First-principles data

Crystal & System & Theory & Remark & Most favourable monolayer density in terms of energy per molecule (of 3.58, 4.09 and 4.77) [molecules/nm²] \\
\hline
bare Mo(110) & ordered monolayer of the carboxylic acid C19H38O2 (R-COOH → RCOO* + ½ H2, R = octadecyl) & BEEF-vdW on rev-vdW-DF2 geometries & this kind of calculation missed its lab check; at one density or more, a carboxylate has bent over, and binds through its carbon too & 3.58 \\